DFT results

Within DFT-HSE06, Ag$_{3}$In$_{2}$ in P$\bar{3}$m1 is found to have a D(E) averaged from about 0.2 eV below to about 0.2 eV above E$_{F}$ of 0.233 states/eV per atom. Within DFT (LDA), CaSbAsO6 in P-31m (on the lattice of SrSbAsO6) is found to have an electron effective mass m* of 0.44 m0. Ba2AgAuTe2F2 in P-4m2 was studied in DFT-r2SCAN, where its formation enthalpy equals -2.2 eV per atom. MnAu4CuGa2 in P4/mmm (on the lattice of MnRh4CuGa2) was studied in DFT-PBEsol, where its D(E) averaged from about 0.2 eV below to about 0.2 eV above E$_{F}$ equals 0.365 states/eV per atom, its spin polarization around the Fermi energy equals -21.21 %, its largest local magnetic moment (spin contribution) equals 3.296 μ_B and its orbital magnetic moment μ$_{L}$ of the most magnetic species equals -0.049 μ_B. TaCu in Pm$\bar{3}$m was studied in DFT (LDA), where its bulk modulus K equals 218 GPa. ScKSnS$_{4}$ in Imma was studied in DFT-HSE06, where its D$_{calc}$ equals 3.042 g/cm^3, its average distance from each atom to its closest neighbor equals 2.626 angstrom, its unit cell dimension a equals 7.878 angstrom, its cell parameter along the b axis equals 8.037 angstrom, its lattice constant c equals 11.42 angstrom and its average K-site bond length (4 nearest neighbors) equals 2.835 angstrom. Within TM, Cs$_{3}$MoO$_{3}$F$_{3}$ in R3 (remark: doubtful: it includes the strain energy of another functional's geometry) is found to have a formation enthalpy of -2.5 eV per atom. T′-La2CuO4 in I4/mmm (+0.8% biaxial strain in the (100) plane) was studied in DFT-PBEsol, where its D(E) averaged from about 0.2 eV below to about 0.2 eV above E$_{F}$ equals 0.119 states/eV per atom, its strain-induced change in total energy equals 0.927 meV/atom and its direction-averaged in-plane stress σ$_{ip}$ (positive for tension) equals 1.589 GPa. C$_{6}$H$_{10}$N$_{2}$O$_{4}$ in Ibam (under an applied pressure of 1.5 GPa) was studied in r²SCAN+D3(BJ), where its lowest zone-center optical phonon frequency (negative if imaginary) equals 76.94 cm-1. Mn2FePb3 in Cmmm (on the lattice of Mn2FeSn3) was studied in DFT-HSE06, where its net magnetization equals 1.7 Bohr magnetons per atom. Within WC, RuPt$_{2}$Ni$_{2}$Ga$_{5}$ in P4mm (remark: doubtful: it includes the strain energy of another functional's geometry) is found to have a formation enthalpy of -0.4 eV per atom. Ga$_{5}$P$_{3}$As$_{2}$ in C2 (biaxially strained by -3% in the (010) plane) was studied in GFN1-xTB (tight binding), where its V/N equals 22 A^3/atom. Within r²SCAN+D4, GaBN$_{2}$ in P$\bar{6}$m2 (under an applied pressure of 2 GPa) is found to have an electron effective mass m* of 0.52 m0. TiTeSe$_{2}$ in Pm was studied in r²SCAN+D3(BJ), where its unit cell dimension a equals 5.495 angstrom, its cell parameter along the b axis equals 3.569 angstrom, its lattice constant c equals 9.537 angstrom, its D$_{calc}$ equals 5.989 g/cm^3, its average distance from each atom to its closest neighbor equals 2.573 angstrom and its interaxial angle β in the conventional cell equals 98.73 °. Within rev-vdW-DF2, SnF$_{2}$O$_{3}$S$_{2}$ in P3$_{1}$21 is found to have a formation enthalpy of -1.3 eV per atom. Sn2CrTe2F2 in P-4m2 (+1.5% biaxial strain in the (001) plane) was studied in DFT-HSE06 (remark: not the ground state), where its largest local magnetic moment (spin contribution) equals 3.870 μ_B. Within DFT-r2SCAN, CrMoPAs$_{3}$ in Cm (at the lattice parameters of WMoPAs$_{3}$) is found to have a D(E) averaged from about 0.2 eV below to about 0.2 eV above E$_{F}$ of 0.349 states/eV per atom. When La (Im-3m) is measured, the density is 5.97 g/cm³ (bcc) and a = 4.26 Å (high-temperature phase above 887 °C). La in Im-3m was studied in DFT-PBEsol, where its D$_{calc}$ equals 6.630 g/cm^3, its average distance from each atom to its closest neighbor equals 3.562 angstrom, its unit cell dimension a equals 4.113 angstrom and its average La-site bond length (8 nearest neighbors) equals 3.562 angstrom. ScIn$_{6}$GaN$_{8}$ in P3m1 was studied in DFT-PBEsol (remark: doubtful: the gap is so narrow that the bands may be inverted), where its electron effective mass m* equals 0.06 m0. Within DFT-r2SCAN, La4CoBiSb in Amm2 (-1.5% uniaxial strain along [100]) is found to have a V/N of 30 A^3/atom. Within PBEsol+SOC, Hf$_{3}$RuRh$_{2}$ in P4/mmm is found to have a D(E) averaged from about 0.2 eV below to about 0.2 eV above E$_{F}$ of 0.753 states/eV per atom. Fe5Al3 in Im-3m was studied in DFT-HSE06, where its net magnetization equals 1.6 Bohr magnetons per atom. Within DFT-r2SCAN, HfPd$_{5}$Al$_{4}$ in P4/mmm (remark: doubtful) is found to have a lattice constant c of 16.00 angstrom. Cd3Zn5Te8 in R3m (at 1.5 GPa) was studied in DFT-PBEsol, where its V/N equals 29 A^3/atom. Ru$_{6}$PtNi$_{2}$ in P$\bar{3}$m1 was studied in r²SCAN+SOC, where its V/N equals 13 A^3/atom. PbMg$_{2}$SeTe$_{2}$ in P3m1 was studied in DFT-r2SCAN, where its D$_{calc}$ equals 4.702 g/cm^3, its average distance from each atom to its closest neighbor equals 2.778 angstrom, its unit cell dimension a equals 4.439 angstrom, its lattice constant c equals 12.21 angstrom and its average Mg-site bond length (4 nearest neighbors) equals 2.731 angstrom. BAsH5Br in Cmc21 was studied in rev-vdW-DF2, where its median energy of optical transitions equals 7.945 eV. Within MS-PBEl, V$_{6}$AlGa in P$\bar{4}$m2 (remark: doubtful: it includes the strain energy of another functional's geometry) is found to have a formation enthalpy of -0.2 eV per atom. Within DFT-HSE06, Pb$_{3}$SnS$_{4}$ in C2/c is found to have a theoretical smallest direct gap of 0.546 eV. Within DFT-HSE06, KMgBiI6 in P312 (+1% biaxial strain in the (0001) plane) is found to have a theoretical smallest direct gap of 3.618 eV, a directional harmonic mean hole mass ⟨1/m$_{h}$*⟩⁻¹ of 2.808 m0, a strain-induced change in total energy of 0.690 meV/atom and a direction-averaged in-plane stress σ$_{ip}$ (positive for tension) of 0.254 GPa. Within PET-OMat-S (machine-learned potential), MnNi$_{6}$Ga in P$\bar{6}$m2 is found to have a lowest zone-center optical phonon frequency (negative if imaginary) of 121.3 cm-1. SrZrSe$_{3}$ in Pnma (-1% [001] uniaxial strain) was studied in DFT-PBEsol, where its theoretical smallest direct gap equals 0.204 eV.